Calculated properties

| Compound | Case | Method | Remark | Overall ΔE per removed atom [eV] |
|---|---|---|---|---|
| pristine wurtzite ZnO(10-10) | reaction Zn* + 2 HCl(g) + 2 NH3(g) → Zn vacancy holding 2 H + ZnCl2(NH3)2(g) at a top Zn atom (originally bonded to 3 O), 1.34 nm² supercell | ωB97M-V//r2SCAN+rVV10 | not checked against measurements | -2.99 |
| F-terminated m-HfO2(-111) (18.3 F nm⁻²) | reaction Hf* + 4 F* + C2H6(g) → Hf vacancy + HfF3(C2H5)(g) + HF(g) at a top Hf atom (originally bonded to already come out onto the surface, 6.3 Å from its site, and has 6 F), surface: rebuilt, cell area: 1.31 nm² | r2SCAN+rVV10 | this method missed its lab check on which materials etch; the surface has many rebuilt forms, and lower ones may exist; the surface is metastable, as it has a lower form | 5.20 |